Calculated properties

[HSE06] BiSbSnTe (R3m, no. 160): computed direct band gap = 0.60 eV